Simulation summary

Ca2B6O11 (P21/c), (010) surface by r²SCAN → E_surf 0.90 J/m²
Ba3As2P (P-62m), (10-10) surface by r²SCAN → E_surf 0.73 J/m²
Cu₂ZnSnS₄ (CZTS) (#121), (001) facet by r²SCAN (remark: may be polar) → E_surf 1.15 J/m²
Ga₇AlO₁₂(110) surface (#2) by r²SCAN → E_surf 0.71 J/m²